Simulation summary

| Compound | Space group | System | Functional | Remark | Result |
|---|---|---|---|---|---|
| InAlP2 | P-4m2 | Bi on Al's site, in the growth that favours it most, with chemical potentials relative to the elements of 0 eV for Bi and -1.49 eV for Al | r2SCAN with HSE06 band edges | not checked against measurements | E_form at the VBM (q = +2) 0.24 eV; E_form at the VBM (q = +1) 0.56 eV; E_form at the VBM (q = 0) 1.47 eV; E_form at the VBM (q = -1) 3.76 eV; E_form at the VBM (q = -2) 6.33 eV; formation energy with the Fermi level at midgap 1.47 eV |
| rhombohedral YOF | #166 | Cr_Y, growth conditions chosen to minimise the dopant's formation energy, chemical potentials of 0 eV (Cr) and -3.71 eV (Y) referenced to the elements | r2SCAN with HSE06 band edges | not checked against measurements | E_form at the VBM (q = -3) 18.61 eV; formation energy with the Fermi level at midgap 2.20 eV |
| BiSbTe3 | #10 | Zn_Sb, atomically ordered alloy, growth limit most favourable to defect formation, zinc and antimony chemical potentials of -1.07 and -0.33 eV, respectively, measured from the elements | r2SCAN+rVV10 with HSE06 band edges | an unsure finite-size correction; not checked against measurements | E_form at the VBM (q = +1) 1.31 eV; E_form at the VBM (q = -1) 0.75 eV; formation energy with the Fermi level at midgap 0.45 eV |
| rhombohedral Bi2Te3 | #166 | Ni_i, best-case growth conditions for incorporation, μ_Ni = -0.04 eV with the elemental standard state as zero | r2SCAN+rVV10 with HSE06 band edges | a lower state may be missing; the defect may not keep this charge in a larger cell; not checked against measurements | E_form at the VBM (q = -1) 2.20 eV; E_form at the VBM (q = -2) 3.47 eV |
| ZnMgSe2 | #115 | Co_Zn, atomically ordered alloy, growth limit most favourable to defect formation, cobalt and zinc chemical potentials of 0 and -1.02 eV, respectively, measured from the elements | r2SCAN+rVV10 with HSE06 band edges | the defect may not keep this charge in a larger cell; not checked against measurements | E_form at the VBM (q = +2) 0.35 eV |